- W₃Mo₅ intermetallic (#229): DFT-PBEsol bulk modulus 299 GPa
- Ti₂N₂O (#36): DFT-r2SCAN shear modulus (Hill average) 30.56 GPa, Young's modulus (Hill average) 82.53 GPa, Poisson's ratio (Hill average) 0.350, longitudinal speed of sound in a polycrystal 6.849 km/s, transverse speed of sound in a polycrystal 3.288 km/s
- Ba4Zn2Sb3P (Cm): DFT-r2SCAN (remark: without LO-TO splitting) highest zone-center phonon frequency 239 cm-1
- alpha-PtO₂ (#164): vdW-DF3-opt1 (remark: without LO-TO splitting) highest zone-center phonon frequency 562 cm-1; vs experiment: highest zone-centre phonon = 560 cm⁻¹ (α, Eg, highest of Raman-active modes only, Raman scattering)